Computed values

GGA-PBEsol run on Ta2WMo3N4 (P4mm), (110) surface, 8.5 Å film finished: vacuum work function = 3.77 eV
HSE run on Pt8Al (I4/mmm), (100) surface, 16.5 Å film finished: vacuum work function = 5.05 eV
GGA-PBEsol run on CaPd4Ga2Al (R-3m), (10-10) surface, 3.7 Å film finished: vacuum work function = 3.48 eV
r2SCAN+rVV10 run on Zr2N (110) (I4_1/amd, no. 141), d_slab = 7.9 Å finished: vacuum work function = 3.27 eV
HSE run on KIrS2 (11-20) (R3m, no. 160), d_slab = 5.5 Å (remark: doubtful: the run may have ended in a false, metastable or unconverged electronic or spin state) finished: vacuum work function = 3.69 eV
optPBE-vdW run on FeRhCoGa (110) (F-43m, no. 216), d_slab = 8.2 Å finished: vacuum work function = 4.91 eV
DFT-LDA run on SrMnSb2 (P4/nmm), (100) surface, 8.7 Å film (remark: not the ground state) finished: vacuum work function = 3.70 eV
HSE run on MgYAl4, film with its surfaces parallel to the (100) planes, film thickness ca. 9 Å, Miller–Bravais indices {11-20} in the hexagonal parent, Ag substitution at the outermost Mg positions finished: vacuum work function = 4.02 eV